Calculated properties

stepped Cl-covered Si(001)-(2×1) with SB steps of the rebonded type, reaction GeH4(g) + Cl* → H* + GeH3Cl(g) (exchange with a surface group; the two bonds swap partners) at a surface Si atom that is rebonded to a step, lateral cell area of 4.73 nm² by r2SCAN+rVV10 (remark: not checked against measurements) => reactant adsorption energy (negative if bound) -0.25 eV, energy change on going from the separated reactants to the separated products 0.24 eV, energy change from separated reactants to products still adsorbed on the surface 0.10 eV, desorption energy of the volatile product 0.14 eV
alpha-cristobalite SiO<sub>2</sub> (101) surface, single silanol coverage 4.9 /nm², reaction O-AlMe2* + NH3 → O-AlMe(NH2)* + CH4 (co-reactant's ligand exchange; following O-H* + AlMe3 → O-AlMe2* + CH4; the grafted Al is bonded to one O and one OH of the surface), lateral cell area of 1.63 nm² by RPBE//r2SCAN+rVV10 (remark: not checked against measurements) => reactant adsorption energy (negative if bound) -0.82 eV, E<sub>rxn</sub> at the most stable site found (separated products vs. separated reactants) -1.17 eV, energy change from separated reactants to products still adsorbed on the surface -0.46 eV